r2SCAN on r2SCAN+rVV10 geometries gives one triplet O2 molecule in a-SiO_x with x = 1.75 (simulation cell: Si40O70) (guest in the most stable position of one cell, its centre 3.24 Å from the nearest atom of the empty glass, nearest guest–host pair O–O at 3.17 Å) (remark: not checked against measurements; the glass is a bond-switching model; the search can miss sites where the gas takes an electron or reacts) an incorporation energy E_inc (free-gas reference, negative means bound) of -0.12 eV.